tetragonal Sc8Si5C (#82) was studied in r²SCAN (remark: doubtful: the cell and its end members may not have kept one structure), where its energy of mixing from Sc4C3 and Sc4Si3 in the I-43d structure equals 81.66 meV/atom.